HSE06 gives RbWO(P2O7) (P21/c) a largest sphere-integrated W moment magnitude of 0.34 μB.
r2SCAN gives Dy2MgSi2 (P4/mbm) a PDOS(E_F) of dysprosium 5d orbitals per eV per atom of Dy of 0.49 and a PDOS(E_F) of silicon 3p orbitals per eV per atom of Si of 0.15.
r2SCAN predicts that Heusler Fe2TiSb has an unscreened intraband plasma energy of 3.49 eV, a lowest plasmon energy of 19.58 eV, a solar energy absorption of an opaque layer of 48 %, a daylight transmission at 10 nm thickness of 21 % and an avg. Im ε_inter for λ from 800 to 2500 nm of 22.
r2SCAN gives Cs3K(SeO3)2 (P-3m1) a hole effective mass in the ab plane of 19 m0 and a hole mass parallel to the c-axis of 3.5 m0.
r2SCAN+rVV10 shifted to the HSE06 gap predicts that AlCrS3 (Cmc21) has a refractive index at 589 nm for light polarized along a of 2.81, a refractive index for 589 nm light polarised parallel to the b-axis of 2.72 and an index of refraction for c-polarized light (589 nm) of 2.89.
r2SCAN predicts that BaNiCuGe2 (I-4m2) has a mean Bader atomic volume of barium of 26.3 Å^3, a mean Bader atomic volume of nickel of 15.6 Å^3, a mean Bader atomic volume of copper of 15.2 Å^3 and a mean Bader atomic volume of germanium of 23.0 Å^3.
r2SCAN+rVV10 gives Sb4As3Se (Pm) a number of electrons in occupied 4p states per As atom of 3.5, an arsenic 4p band centre (filled states only, Fermi level at zero) of -3.89 eV, a number of electrons in occupied 4p states per Se atom of 4.3 and a selenium 4p band centre (filled states only, Fermi level at zero) of -4.02 eV.
r2SCAN+rVV10 gives C20H24Mo2N2O8 (P-1) a number of electrons in occupied 2p states per N atom of 3.2, an occupied N 2p band center relative to the valence band maximum of -5.16 eV, a number of electrons in occupied 1s states per H atom of 0.6, an occupied H 1s band center relative to the valence band maximum of -6.91 eV, a number of electrons in occupied 4d states per Mo atom of 4.5 and an occupied Mo 4d band center relative to the valence band maximum of -1.92 eV.
r2SCAN+rVV10 gives Tl2CuGeCl5 (Cmc21) an average QTAIM charge of Tl of 0.75 e, an average QTAIM charge of Cu of 0.62 e, an average QTAIM charge of Ge of 1.16 e and an average QTAIM charge of Cl of -0.66 e.
r2SCAN gives Cs3RbHg2Sn2 (Pm) a heat of formation of -0.34 eV per atom.
r2SCAN gives Y3Zn4Ge4 (Immm) a colour parameter L* of 75, an a* of 2, a color parameter b* of 0.00 and a metric chroma C*_ab of 2.
r2SCAN gives BaHfN2 (P4/nmm) an average QTAIM charge of Ba of 1.39 e, an average QTAIM charge of Hf of 2.26 e and an average QTAIM charge of N of -1.83 e.
r2SCAN predicts that BaNiAl4 (Pmma) has a mean Bader atomic volume of barium of 28.4 Å^3, a mean Bader atomic volume of nickel of 30.9 Å^3 and a mean Bader atomic volume of aluminum of 16.3 Å^3.
r2SCAN gives ScMg5In2 (Amm2) a density of states at the Fermi level of 0.42 per eV per atom.
r2SCAN gives CaCu2O4 (I41/a) an average QTAIM charge of Ca of 1.62 e, an average QTAIM charge of Cu of 1.27 e and an average QTAIM charge of O of -1.04 e.
r2SCAN with spin–orbit coupling predicts that TiCrPd6 (P4/mmm) has a magnetic anisotropy constant K of 0.083 MJ/m³ and an E_MAE of 0.062 meV per magnetic atom.